DFT results

According to DFT (r2SCAN), Zr2Nb4C3N3 (space group P3m1) has an electronic DOS in a window of about ±0.4 eV centered on the Fermi energy of 0.273 states/eV per atom.
At the MACE-MPA-0 (machine-learned potential) level, trigonal C1 O1 Sn1 Sr1 (space group P3m1, No. 156) (remark: without LO-TO splitting) shows a highest Γ-point phonon frequency of 462 cm-1.
According to DFT (PBEsol), rutile titanium(IV) oxide (uniaxial [001] strain of +0.75%) has a computed direct band gap of 1.852 eV. In the lab, unstrained TiO2 (rutile, P42/mnm) shows a smallest direct gap of 3.2 eV.
At the WC level, D022 VPd3 (space group I4/mmm) (remark: not the ground state) shows an electronic DOS in a window of about ±0.2 eV centered on the Fermi energy of 0.829 states/eV per atom, an average Fermi velocity of 2.931 10⁵ m/s, an electron spin polarization in an energy window around E$_{F}$ of 22.40 % and a largest local spin magnetic moment μ$_{spin}$ of 0.372 Bohr magnetons.
At the PET-OMat-S (machine-learned potential) level, hexagonal Li1 Mg10 Pb1 (space group P$\bar{6}$2m, No. 189) shows an elastic stiffness c44 of 14.74 GPa.
According to HSE06@PBE, InGa2BN4 (space group Cm) (at 5 GPa) has a computed direct band gap of 2.366 eV.
At the DFT (r2SCAN) level, Co9S8 (space group Fm-3m) (+2% biaxial strain in the (001) plane, other dimensions held) shows a ⟨d$_{NN}$⟩ of 2.151 Å, a shortest S–neighbor distance in the first coordination shell of 2.111 Å and a first-shell S bond distance (max.) of 2.398 Å.
According to DFT (PBEsol), orthorhombic Ge2 Li1 N3 (space group Cmc2$_{1}$, No. 36) (lattice parameters set to LiSi$_{2}$N$_{3}$ values) has a lowest Γ-point phonon frequency excluding acoustic modes (imaginary reported as negative) of 157.3 cm-1, a mean high-frequency relative permittivity of 5.045 and a long-wavelength index of refraction (isotropic average) of 2.246.